First-principles data

Within r²SCAN, a (1 0 1) slab of Ca2GeB2O7 (P-42_1m) (top layer O (out of BO3), then Ca, BO2 (out of BO3) and GeO, from the bulk band edges) is found to have an electron affinity of 1.55 eV.